Simulation summary

Q: What does HSE06 give for Sn₄Bi₂P (R3̄m, no. 166) (remark: doubtful: it includes the strain energy of another functional's geometry)?
A: The ΔE_f is 0.11 eV atom⁻¹.